Calculated properties

Calculations on alpha-SnCN2H5I3 (#38) (-1.5% uniaxial strain along [010]) with LDA (remark: doubtful: the gap is so narrow that the bands may be inverted) yield a m_h* (harmonic average over directions) of 0.047 m_0. Calculations on MoReS4 (#8) with LDA (VWN) yield an electronic DOS in a window of about ±0.2 eV centered on the Fermi energy of 0.438 states/eV per atom. With LDA, we obtain for CdZnV2O7 (#5) (+0.75% biaxial strain in the (001) plane) an average volume per atom of 12 Å³ per atom. Calculations on CdZnAsI (#160) with PET-MAD-S 1.6+D3(BJ) (machine-learned potential) yield an average volume per atom of 30 Å³ per atom. With BLYP, we obtain for TiIrSi2 (#123) an electronic DOS in a window of about ±0.2 eV centered on the Fermi energy of 0.551 states/eV per atom and an average electron speed at the Fermi level of 4.315 10⁵ m/s. With PBEsol, we obtain for SbFeO3 (R3c) (+0.5% biaxial strain in the (0001) plane) a maximum local spin moment of 3.453 μ_B, a strain-induced change in total energy of 0.425 meV per atom and an average in-plane normal stress (+ tensile, − compressive) of 1.200 GPa. Calculations on Y3ScCu4 (Im-3m) with PBEsol yield an electronic DOS in a window of about ±0.2 eV centered on the Fermi energy of 0.636 states/eV per atom. Calculations on BaPbZr2O6 (#123) with PBE (remark: doubtful) yield a m_h* (harmonic average over directions) of 1.553 m_0. With PBEsol, we obtain for GeSiO4 (#150) (+2% biaxial strain in the (0001) plane) an average volume per atom of 17 Å³ per atom. With PBEsol, we obtain for In2PO5 (#2) an electron band mass of 0.61 m_0. With LDA, we obtain for a 2D sheet of Ti3Se4Te2 an electronic DOS in a window of about ±0.2 eV centered on the Fermi energy of 0.394 states/eV per atom. Calculations on NbFe6Sn6 (#191) with PBEsol yield an electronic DOS in a window of about ±0.4 eV centered on the Fermi energy of 0.812 states/eV per atom, a spin polarization near the Fermi level of -40.04 % and a maximum local spin moment of 2.199 μ_B. With r2SCAN, we obtain for Ba2PbHf3O9 (#123) (remark: doubtful: it includes the strain energy of another functional's geometry) an E_form of -3.4 eV per atom. Calculations on AuInSn3 (#9) (+1% biaxial strain in the (100) plane) with r2SCAN yield an electronic DOS in a window of about ±0.2 eV centered on the Fermi energy of 0.420 states/eV per atom. With SevenNet-l3i5 (machine-learned potential), we obtain for NiIn4 (#68) (+2% biaxial strain in the (001) plane, other dimensions held) a strain-induced change in total energy of 5.297 meV per atom and an average in-plane normal stress (+ tensile, − compressive) of 1.733 GPa. Calculations on PbCdSeTe (#160) (+3% uniaxial strain along [11-20]) with PBEsol yield a strain-induced change in total energy of 3.795 meV per atom and a uniaxial normal stress (compression negative) of 1.487 GPa. With GW (G0W0@PBE), we obtain for Ca2ScNbO6 (P4/mmm) (at 4.5 GPa) a calculated bandgap of 2.8 eV. Calculations on TaNbO4 (#65) (at 5 GPa) with r2SCAN yield a maximum first-shell bond length around niobium of 2.076 Å and a relative change in volume ΔV/V_0 of -1.812 %. With r2SCAN, we obtain for KNaH2S2 (#6) (-1.5% biaxial strain in the (001) plane, other dimensions held) a strain-induced change in total energy of 1.245 meV per atom and an average in-plane normal stress (+ tensile, − compressive) of -0.696 GPa. With HSE06, we obtain for Ba2TiRuO6 (#123) (-1.5% biaxial strain in the (001) plane) (remark: doubtful) a maximum local spin moment of 1.384 μ_B. Calculations on Cd2TeSe (#99) with rev-vdW-DF2 yield an electronic DOS in a window of about ±0.4 eV centered on the Fermi energy of 0.198 states/eV per atom. Calculations on ZrSi3O8 (#156) (on the lattice of GeSi3O8) with PBEsol yield an avg. NN distance r_NN of 1.587 Å and a ⟨d⟩ from the Zr site to its 4 NNs of 1.851 Å. Calculations on a 2D sheet of Bi5SbTe9 with LDA yield an electron affinity (EA) of 4.8 eV. With PBE, we obtain for rock-salt LaAs (Fm-3m) (+1.5% biaxial strain in the (001) plane) (remark: without LO-TO splitting) a highest optical phonon frequency at Γ of 130 1/cm.